Computed values

With r2SCAN+rVV10, we obtain for FrBaAs [Pnma] a Ba 5p orbital occupancy per atom of 6.0, a centre of gravity of the occupied Ba 5p states with respect to the top of the valence band of -13.22 eV, an As 4s orbital occupancy per atom of 1.8, a centre of gravity of the occupied As 4s states with respect to the top of the valence band of -8.58 eV, an As 4p orbital occupancy per atom of 4.9 and a centre of gravity of the occupied As 4p states with respect to the top of the valence band of -0.59 eV.
Calculations on cubic intermetallic Pu3Al [Pm-3m] with r2SCAN yield an average Bader volume of Pu of 25.1 Å³ and an average Bader volume of Al of 24.7 Å³.
With r2SCAN+rVV10, we obtain for Ca2HgCl6 [C2/m] a density-of-states mass md* for holes of 5.8 m_0, an effective density of states for holes at T = 300 K of 3.5e+20 cm^-3 and an energy separation between the two highest valence bands of 0.00 eV.
With r2SCAN, we obtain for tetragonal intermetallic Ti2Rh3 [I4/mmm] a dNN(Ti–Rh) of 2.52 Å.